Q: What does LDA give for an atomically thin sheet of ordered AlSe0.5S0.5?
A: The calculated widest gap in the density of states around EF is 1.972 eV and the calculated electronic gap between occupied and empty levels is 1.972 eV.

Task: estimate the PBE result for the neutral point defect V_Na (next to 1 Bi, 7 Na and 3 Sb) in Na6SbBi [P-6m2] (supercell size: 24 atoms).
Answer: calculated widest gap in the density of states around EF 0.262 eV and calculated electronic gap between occupied and empty levels 0.000 eV